{"formula": "zero-bias MIM junction of FE HfO2(001) (Pca2_1) with Mo(110) on both sides", "case": "8 cation planes thick, bcc Mo strained to fit the film, abrupt single-domain model, polarization counted from cubic fluorite, with 1 O removed for each outermost cation at its top interface", "xc": "PBEsol with a finer k-mesh on r2SCAN+rVV10 geometries", "remark": "not checked against measurements; an energy is sensitive to the k-mesh", "energy difference between the polarities (polarized up minus down) [J/m²]": 0.36}